{"compound": "Hf4BC2", "space_group": "Cmcm", "method": "r²SCAN", "interband imaginary permittivity ε″ at 3 eV": 10, "interband imaginary permittivity ε″ at 5 eV": 9.1}
{"compound": "Hf2Au3", "space_group": "I4/mmm", "method": "r²SCAN", "interband imaginary permittivity ε″ at 3 eV": 11, "interband imaginary permittivity ε″ at 5 eV": 9.8}
{"compound": "Y2Al3", "space_group": "Immm", "method": "r²SCAN", "interband imaginary permittivity ε″ at 3 eV": 14, "interband imaginary permittivity ε″ at 5 eV": 7.5}
{"compound": "Y2TiPt3Al4", "space_group": "P-4m2", "method": "r²SCAN", "interband imaginary permittivity ε″ at 3 eV": 9.0, "interband imaginary permittivity ε″ at 5 eV": 7.3}
{"compound": "Sr2PdZnGa2", "space_group": "Ibam", "method": "r²SCAN", "interband imaginary permittivity ε″ at 0.5 eV": 78, "interband imaginary permittivity ε″ at 0.75 eV": 34, "interband imaginary permittivity ε″ at 1 eV": 21, "interband imaginary permittivity ε″ at 1.25 eV": 15, "interband imaginary permittivity ε″ at 1.5 eV": 20, "interband imaginary permittivity ε″ at 2 eV": 16}
{"compound": "CaNiAs2", "space_group": "P4/nmm", "method": "r²SCAN", "interband imaginary permittivity ε″ at 3 eV": 4.7, "interband imaginary permittivity ε″ at 5 eV": 5.8}
{"compound": "Sr2Pd4AuSn3", "space_group": "P-4m2", "method": "r²SCAN", "interband imaginary permittivity ε″ at 3 eV": 6.5, "interband imaginary permittivity ε″ at 5 eV": 5.5}
{"compound": "La5In4Sn", "space_group": "P4/mmm", "method": "r²SCAN", "interband imaginary permittivity ε″ at 3 eV": 9.2, "interband imaginary permittivity ε″ at 5 eV": 6.2}
{"compound": "Ni2RhInB", "space_group": "P4/mmm", "method": "r²SCAN", "interband imaginary permittivity ε″ at 3 eV": 6.9, "interband imaginary permittivity ε″ at 5 eV": 8.0}
{"compound": "Sc4Zr5", "space_group": "I4/mmm", "method": "r²SCAN", "interband imaginary permittivity ε″ at 3 eV": 14, "interband imaginary permittivity ε″ at 5 eV": 6.0}
{"compound": "ZrPtGe", "space_group": "Pnma", "method": "r²SCAN", "interband imaginary permittivity ε″ at 0.5 eV": 28, "interband imaginary permittivity ε″ at 0.75 eV": 21, "interband imaginary permittivity ε″ at 1 eV": 24, "interband imaginary permittivity ε″ at 1.25 eV": 32, "interband imaginary permittivity ε″ at 1.5 eV": 29, "interband imaginary permittivity ε″ at 2 eV": 23}
{"compound": "Ca2InBi6", "space_group": "C2/m", "method": "r2SCAN+rVV10", "interband imaginary permittivity ε″ at 3 eV": 12, "interband imaginary permittivity ε″ at 5 eV": 5.5}
{"compound": "SrMgGa2Al", "space_group": "I-4m2", "method": "r²SCAN", "interband imaginary permittivity ε″ at 3 eV": 19, "interband imaginary permittivity ε″ at 5 eV": 4.7}
{"compound": "MgZnGa4", "space_group": "Pmmm", "method": "r²SCAN", "interband imaginary permittivity ε″ at 3 eV": 7.8, "interband imaginary permittivity ε″ at 5 eV": 1.4}
{"compound": "Nb2Ru", "space_group": "P-3m1", "method": "r²SCAN", "interband imaginary permittivity ε″ at 0.5 eV": 40, "interband imaginary permittivity ε″ at 0.75 eV": 51, "interband imaginary permittivity ε″ at 1 eV": 50, "interband imaginary permittivity ε″ at 1.25 eV": 52, "interband imaginary permittivity ε″ at 1.5 eV": 58, "interband imaginary permittivity ε″ at 2 eV": 43}
{"compound": "YAu9Zn3", "space_group": "C2/m", "method": "r²SCAN", "interband imaginary permittivity ε″ at 0.5 eV": 116, "interband imaginary permittivity ε″ at 0.75 eV": 74, "interband imaginary permittivity ε″ at 1 eV": 47, "interband imaginary permittivity ε″ at 1.25 eV": 33, "interband imaginary permittivity ε″ at 1.5 eV": 24, "interband imaginary permittivity ε″ at 2 eV": 12}